CsTl(BH4)2 (R-3m) by DFT (r2SCAN) → E_hull 10 meV per atom, cohesive energy 3.09 eV/atom, density 3.48 g cm⁻³, spin-orbit-corrected formation energy per atom -0.251 eV/atom